Task: estimate the PET-OMat-S (machine-learned potential) result for strontium nickel germanide (SrNiGe3) (No. 107).
Answer: elastic constant C44 40.11 GPa, Poisson's ratio (Hill average) 0.292, longitudinal speed of sound in a polycrystal 4.385 km/s, transverse speed of sound in a polycrystal 2.378 km/s and elastic Debye temperature 293.6 K

Task: estimate the MACE-MPA-0 (machine-learned potential) result for intermetallic SrAu2AgZn2 (No. 164).
Answer: elastic constant C44 21.06 GPa, Poisson's ratio (Hill average) 0.325, longitudinal speed of sound in a polycrystal 3.064 km/s, transverse speed of sound in a polycrystal 1.560 km/s and elastic Debye temperature 187.6 K

Q: What does PET-OMat-S (machine-learned potential) give for magnesium indium zirconium nitride (MgIn2ZrN4) (No. 121)?
A: The elastic constant C44 is 65.66 GPa, the Poisson's ratio (Hill average) is 0.317, the longitudinal speed of sound in a polycrystal is 5.854 km/s, the transverse speed of sound in a polycrystal is 3.033 km/s and the elastic Debye temperature is 407.5 K.

Q: What does HSE12 give for iron ruthenium rhodium germanide (FeRuRhGe) (No. 216)?
A: The elastic constant C44 is 115.3 GPa, the largest spin moment on one atom is 3.682 μB, the Poisson's ratio (Hill average) is 0.333, the longitudinal speed of sound in a polycrystal is 5.948 km/s, the transverse speed of sound in a polycrystal is 2.979 km/s and the elastic Debye temperature is 419.9 K.